{"formula": "Ag4SiGeS6", "sg": "Cm", "xc": "hybrid DFT (HSE06)", "average volume per atom [Å3/atom]": 22.1}
{"formula": "Ti2CrRh", "sg": "#123", "case": "Va(Cr)⁰, supercell size: 32 atoms", "xc": "hybrid DFT (HSE06)", "DOS within ~0.4 eV of E_F [states/eV per atom]": 0.612}
{"formula": "W2Mo3S6Se4", "sg": "#8", "xc": "HSE06+D3(BJ)", "computed widest band gap in the vicinity of the Fermi level [eV]": 1.474, "computed energy of the lowest unoccupied state relative to the highest occupied state [eV]": 1.474}
{"formula": "PdCuSn", "sg": "P4/nmm", "xc": "OFR2", "remark": "doubtful", "DOS within ~0.4 eV of E_F [states/eV per atom]": 0.464}
{"formula": "ordered TlBr0.8I0.2(110) slab", "sg": "#12", "case": "8.9 Å thick", "xc": "HSEsol", "computed E_gap [eV]": 3.44}
{"formula": "Zr2RuZn(110) slab", "sg": "#123", "case": "4.6 Å thick", "xc": "hybrid DFT (HSE06)", "computed E_gap [eV]": 0.00}
{"formula": "Cs2ZnS2", "sg": "#72", "case": "Ba(Cs), substitution level 1/12", "xc": "DFT-PBEsol", "remark": "doubtful: the moment doesn't fit the electron count, so bands are partly filled on this k-mesh", "net magnetic moment of the simulation cell (spin only) [μ_B]": 0.889, "maximum site-projected spin moment [μ_B]": 0.114}
{"formula": "V2Pt3S3Se7", "sg": "#8", "case": "sheet, layer count 1", "xc": "r2SCAN+D3(BJ)-ATM", "remark": "doubtful: it includes the strain energy of another functional's geometry", "E_f [eV per atom]": -0.54}
{"formula": "Cu2HgO4", "sg": "#88", "case": "Ag(Hg), substitution level 1/4", "xc": "DFT (LDA)", "net magnetic moment of the simulation cell (spin only) [μ_B]": 0.967, "maximum site-projected spin moment [μ_B]": 0.244}
{"formula": "Pd2SeS3", "sg": "P21", "case": "Bi substituting for Se, 1 in 4", "xc": "hybrid DFT (HSE06)", "remark": "doubtful: it includes the strain energy of another functional's geometry", "substitution energy [eV]": 1.37}
{"formula": "MgCdZn2Se4", "sg": "P3m1", "case": "In substituting for Zn (site 1 of 2), 1 in 8", "xc": "DFT (r2SCAN)", "remark": "doubtful: the moment doesn't fit the electron count, so bands are partly filled on this k-mesh", "net magnetic moment of the simulation cell (spin only) [μ_B]": 0.667, "maximum site-projected spin moment [μ_B]": 0.168}
{"formula": "MoInO4", "sg": "#14", "xc": "TASK", "magnetic moment per atom [μ_B/atom]": 0.17}
{"formula": "CdI2", "sg": "#164", "case": "sheet, 2 monolayers", "xc": "r2SCAN+D3(BJ)", "ionization energy [eV]": 6.62}
{"formula": "Ca2MgRh2", "sg": "#12", "xc": "hybrid DFT (HSE06)", "computed E_gap [eV]": 0.00}
{"formula": "In5AlN4As2", "sg": "P3m1", "case": "Sn substituting for In (site 1 of 5), 1 in 15", "xc": "DFT-PBEsol", "substitution energy [eV]": 0.42}
{"formula": "Nb3WSi2C6", "sg": "#156", "case": "Va(Si)⁰ (site 1 of 2), vs. pure elements, 36 atoms/cell", "xc": "hybrid DFT (HSE06)", "remark": "doubtful: it includes the strain energy of another functional's geometry", "defect formation enthalpy ΔH_f [eV]": 4.05}